DFT results

crystal & space group & system & theory & calculated band gap [eV] \\
\hline
hexagonal scandium antimonide & No. 194 & (11-20) face, t$_{film}$ = 10.2 Å & HSE06 hybrid DFT & 0.00 \\